First-principles data

crystal & symmetry & case & theory & remark & result \\
\hline
VO$_2$(R) & - & +2.4% biaxial strain in the (001) plane & PBE & - & density of states within about 0.4 eV of the Fermi level 0.547 states/eV per atom; spin polarisation near the Fermi level 81.78 %; largest spin moment on one atom 1.052 μB \\
L12 Ag$_3$In & - & - & r2SCAN & - & density of states within about 0.4 eV of the Fermi level 0.297 states/eV per atom \\
CeLaFe2Si2 & P4mm & - & LAK & - & density of states within about 0.4 eV of the Fermi level 0.986 states/eV per atom \\
Ge7Si & R3 & - & PBEsol & doubtful & density of states within about 0.4 eV of the Fermi level 0.181 states/eV per atom \\
hexagonal WTaTe$_4$ & No. 187 & - & LDA & - & density of states within about 0.4 eV of the Fermi level 0.444 states/eV per atom \\
PbFe2S3 & Cmcm & - & r2SCAN & - & density of states within about 0.4 eV of the Fermi level 0.626 states/eV per atom; spin polarisation near the Fermi level -29.31 %; largest spin moment on one atom 2.155 μB \\
tetragonal Hf$_4$CN$_2$ & No. 139 & $\mathrm{B_{N}}$, substituted fraction x = 1/10 & r2SCAN & - & density of states within about 0.4 eV of the Fermi level 0.411 states/eV per atom \\
TaNbS2Se2 & P-6m2 & - & PBE+D3(BJ) & doubtful & density of states within about 0.4 eV of the Fermi level 0.668 states/eV per atom \\